Computed values

At the PBEsol level, disorder due to antisite defects in NiSi₂ (Fm-3m, cubic) (long-range order parameter 0.50, where 1 is ordered and 0 random) (remark: a cell changed shape, which a film might not allow; not fully relaxed) shows an atomic RMSD from ideal lattice sites of 0.39 Å and a largest principal strain against the perfect crystal at equal volume (in any cell, uncertain by up to 2 points) of 4.8 %. At the PBEsol level, randomly placed Ge atoms on Si sites in TiSi2 (Fddd) (2.9 per 100 lattice sites, or 4% of the Si sites) shows an atomic RMSD from ideal lattice sites of 0.02 Å and a largest principal strain against the perfect crystal at equal volume (in any cell, uncertain by up to 2 points) of 0.2 %. According to PBEsol, chlorine atoms randomly occupying nitrogen lattice sites in TiN (Fm-3m, cubic) (12.0 per 100 lattice sites, or 24% of the N sites) has an atomic RMSD from ideal lattice sites of 0.29 Å and a largest principal strain against the perfect crystal at equal volume (in any cell, uncertain by up to 2 points) of 2.6 %. At the PBEsol level, randomly located tungsten vacancy defects (V_W) in W₂N (I4₁/amd, tetragonal) (3.1 per 100 lattice sites, or 5% of the W sites) shows an atomic RMSD from ideal lattice sites of 0.08 Å and a largest principal strain against the perfect crystal at equal volume (in any cell, uncertain by up to 2 points) of 1.1 %. At the PBEsol level, hydrogen atoms randomly occupying nitrogen lattice sites in Ta₂N (P-3m1, trigonal) (12.1 per 100 lattice sites, or 36% of the N sites) (remark: a cell changed shape, which a film might not allow) shows an atomic RMSD from ideal lattice sites of 0.17 Å and a largest principal strain against the perfect crystal at equal volume (in any cell, uncertain by up to 2 points) of 8.0 %. At the PBEsol level, tantalum atoms randomly occupying silicon lattice sites in TaSi₂ (P6₂22, hexagonal) (12.2 per 100 lattice sites, or 18% of the Si sites) shows an atomic RMSD from ideal lattice sites of 0.17 Å and a largest principal strain against the perfect crystal at equal volume (in any cell, uncertain by up to 2 points) of 2.2 %. According to PBEsol, disorder due to antisite defects in IrSi (Pnma, orthorhombic) (long-range order parameter 0.90, where 1 is ordered and 0 random) (remark: part may come from the host's own distortion; a cell changed shape, which a film might not allow) has an atomic RMSD from ideal lattice sites of 0.20 Å and a largest principal strain against the perfect crystal at equal volume (in any cell, uncertain by up to 2 points) of 6.6 %. At the PBEsol level, randomly located ruthenium vacancy defects (V_Ru) in RuSi (Pm-3m, cubic) (6.1 per 100 lattice sites, or 12% of the Ru sites) shows an atomic RMSD from ideal lattice sites of 0.09 Å and a largest principal strain against the perfect crystal at equal volume (in any cell, uncertain by up to 2 points) of 0.3 %. At the PBEsol level, germanium atoms randomly occupying silicon lattice sites in MoSi₂ (I4/mmm, tetragonal) (5.8 per 100 lattice sites, or 9% of the Si sites) shows an atomic RMSD from ideal lattice sites of 0.02 Å and a largest principal strain against the perfect crystal at equal volume (in any cell, uncertain by up to 2 points) of 0.1 %. According to PBEsol, aluminum atoms randomly occupying rhodium lattice sites in RhAl (Pm-3m, cubic) (11.8 per 100 lattice sites, or 24% of the Rh sites) (remark: a cell changed shape, which a film might not allow) has an atomic RMSD from ideal lattice sites of 0.18 Å and a largest principal strain against the perfect crystal at equal volume (in any cell, uncertain by up to 2 points) of 4.4 %. According to PBEsol, silicon atoms randomly occupying nickel lattice sites in Ni₃Si (Pm-3m, cubic) (5.8 per 100 lattice sites, or 8% of the Ni sites) has an atomic RMSD from ideal lattice sites of 0.12 Å and a largest principal strain against the perfect crystal at equal volume (in any cell, uncertain by up to 2 points) of 0.7 %. At the PBEsol level, antisite disorder in Cu3Al (Pmmn) (long-range order parameter 0.75, where 1 is ordered and 0 random) shows an atomic RMSD from ideal lattice sites of 0.06 Å and a largest principal strain against the perfect crystal at equal volume (in any cell, uncertain by up to 2 points) of 0.4 %.